First-principles data

At the MACE-MPA-0 (machine-learned potential) level, MnB3 (space group C2/m, #12) shows a G_Hill of 174.1 GPa, a Young's modulus (Voigt–Reuss–Hill average) of 427.5 GPa, a Poisson's ratio (Voigt–Reuss–Hill average) of 0.228, a v_L (polycrystal) of 9.884 km/s, a speed of sound (shear waves, polycrystal) of 5.866 km/s and a Debye temperature from elastic wave velocities of 1003 K. According to Stillinger-Weber (force field), Cd3Zn2SSe4 (space group R3m, #160) has a G_Hill of 31.88 GPa, a Young's modulus (Voigt–Reuss–Hill average) of 81.33 GPa, an elastic stiffness constant C11 of 113.7 GPa, an elastic stiffness constant C12 of 41.07 GPa, an elastic stiffness constant C13 of 33.87 GPa and an elastic stiffness constant C33 of 100.5 GPa. According to PET-MAD-S 1.6 (machine-learned potential), TaWGe (space group P-62m) has a G_Hill of 102.8 GPa, a Young's modulus (Voigt–Reuss–Hill average) of 266.0 GPa, an elastic stiffness constant C11 of 362.9 GPa, an elastic stiffness constant C12 of 164.8 GPa, an elastic stiffness constant C13 of 146.4 GPa and an elastic stiffness constant C33 of 306.8 GPa. At the r2SCAN+D3(BJ) level, La2SiBr2 (space group C2/m, #12) shows a G_Hill of 14.49 GPa, a Young's modulus (Voigt–Reuss–Hill average) of 36.40 GPa and a Poisson's ratio (Voigt–Reuss–Hill average) of 0.256.